OH⁻-mediated Ge–Si bond breaking with N(CH$_3$)$_4$⁺ participation in the SiGe model compound GeH(SiH$_3$)$_2$-SiH$_3$ in water, 3 additional explicit water molecules, 1 M preassociated etchant, alternative associative pathway, not the lowest path found by r²SCAN-D4/SMD//B3LYP-D4 (remark: this method missed its lab check; the vibrations don't confirm a saddle; ωB97M-V's barriers for Ge and SiGe are far above those from measured etch rates) => Gibbs free energy barrier at 25 °C (largest rise from the reactants or any preceding minimum) 119.7 kJ/mol
Si-Si oxidation step for Si in HF/H$_2$O$_2$/H2O solution (cluster model: SiH$_2$(OH)-SiH$_3$), alternative pathway (not the lowest found), stepwise oxidation, +3 explicit H2O, 1 M etchant preassociated by r²SCAN-D4/SMD//B3LYP-D4 (remark: this method missed its lab check) => Gibbs free energy barrier at 25 °C (largest rise from the reactants or any preceding minimum) 58.9 kJ/mol
wet-etch step in which HF and H$_3$O⁺ in water jointly break the Hf-O bond of the HfO$_2$ cluster model Hf(OH)$_3$-OHf(OH)$_3$, etchant conc. 1 M, its parts pre-associated, 3 added explicit waters, alternate to the lowest path located, metal takes up the entering group first by PBE0-D3(BJ)/SMD//B3LYP-D4 (remark: this method missed its lab check; the metal has fewer neighbors than in many solids, so may react far more easily than its film; the metal may hold too few waters; ωB97M-V's barriers on metals are below measured ones; forms with a further bridge, which can be much lower, were left out) => Gibbs free energy barrier at 25 °C (largest rise from the reactants or any preceding minimum) 55.9 kJ/mol
SiH(OSiH$_3$)(SiH$_3$)-SiH$_3$ cluster model of Si native oxide with its Si-Si bond oxidized by H$_2$O$_2$ and HF in aqueous solution, 3 additional explicit water molecules, 1 M preassociated etchant, stepwise oxidation by PBE0-D3(BJ)/SMD//B3LYP-D4 (remark: this method missed its lab check) => Gibbs free energy barrier at 25 °C (largest rise from the reactants or any preceding minimum) 93.8 kJ/mol, log10 of the pseudo-first-order Eyring rate constant per bond in s⁻¹ at 25 °C and 1 mol/L preassociated etchant -3.6
aqueous cleavage of the Si-H bond of Si-H at a corner of a ten-atom cage cut from silicon and capped with H, as on a (111) face (a cluster model of silicon) by OH⁻ with N(CH3)4⁺, reactants plus 3 explicit H2O, preformed etchant complex conc. 1 M, associative mechanism by r²SCAN-D4/SMD//B3LYP-D4 (remark: this method missed its lab check) => Gibbs free energy barrier at 25 °C (largest rise from the reactants or any preceding minimum) 69.5 kJ/mol, log10 of the pseudo-first-order Eyring rate constant per bond in s⁻¹ at 25 °C and 1 mol/L preassociated etchant 0.6
Si-N bond breaking by acid hydrolysis (H$_3$O⁺ in water, Si3N4 cluster model SiF$_3$-NHSiH$_3$), extra explicit waters: 6, etchant: 1 M, mechanism: associative by LC-ωPBE-D3(BJ)/SMD//B3LYP-D4 (remark: this method missed its lab check; ωB97M-V's Si-N barriers are far below those from measured etch rates) => Gibbs free energy barrier at 25 °C (largest rise from the reactants or any preceding minimum) 39.4 kJ/mol, common logarithm of the transition-state theory (TST) rate per bond per second in 1 molar etchant at 25 °C 5.9
the aqueous cleavage of the Si-Si bond of SiH(SiH3)2-SiH3 (a cluster model of silicon) by F⁻, 6 further explicit waters, etchant at 1 mol/L, direct path with no adduct by PBE0-D3(BJ)/SMD//B3LYP-D4 (remark: this method missed its lab check) => Gibbs free energy barrier at 25 °C (largest rise from the reactants or any preceding minimum) 123.3 kJ/mol, common logarithm of the transition-state theory (TST) rate per bond per second in 1 molar etchant at 25 °C -8.8
the aqueous cleavage of the Si-N bond of Si(NH2)3-NH2 (a cluster model of silicon nitride) by OH⁻, 1 further explicit water, etchant at 1 mol/L, associative path by LC-ωPBE-D3(BJ)/SMD//B3LYP-D4 (remark: this method missed its lab check; with so few waters the barrier may be far off; ωB97M-V's Si-N barriers are far below those from measured etch rates) => Gibbs free energy barrier at 25 °C (largest rise from the reactants or any preceding minimum) 70.2 kJ/mol, common logarithm of the transition-state theory (TST) rate per bond per second in 1 molar etchant at 25 °C 0.5